NiSi [Pnma], random substitution of silicon by indium, defect-to-lattice-site ratio 12.0:100, corresponding to 24% of the silicon positions | DFT-PBEsol (remark: a cell changed shape, which a film might not allow) | typical distance from In to the nearest In: 3.10 Å | typical distance from In to the nearest Si: 2.85 Å | typical distance from In to the nearest Ni: 2.47 Å | typical distance from Si to the nearest Si: 2.70 Å | typical distance from Si to the nearest Ni: 2.26 Å | typical distance from Ni to the nearest Ni: 2.58 Å